Simulation summary

r2SCAN meta-GGA predicts that NaAg3Bi3AuCr16O56 in I4 has an elastic shear modulus of 14 GPa and a modulus of elasticity of 36 GPa.

DFT (PBEsol) predicts that Ga₂Ge₂O₇ in C2/m, No. 12 has a total magnetic moment per atom of 0.00 Bohr magnetons per atom.

r2SCAN meta-GGA predicts that Ni₃Al₂Ge in P-3m1, No. 164 has a V/N of 11.8 Å3/atom.

r2SCAN meta-GGA predicts that Ca₂₆GeS₂₇ in Fm-3m, No. 225 has a total magnetic moment per atom of 0.00 Bohr magnetons per atom.

r²SCAN+rVV10 gives PrC₁₆Br₂ in Imma, No. 74 a heat of formation of -0.27 eV per atom.

r²SCAN+rVV10 predicts that Sr₄ZnPbN₂ in Cmmm, No. 65 has a V/N of 24.6 Å3/atom.

r²SCAN+U gives CuTa₁₆Mo₇O₄₈ in C2/m, No. 12 a V/N of 11.9 Å3/atom.

HSE06 hybrid DFT gives La₂NdCuAl₂O₉ in Imma, No. 74 (remark: 4f levels left out) a calculated energy band gap of 2.18 eV.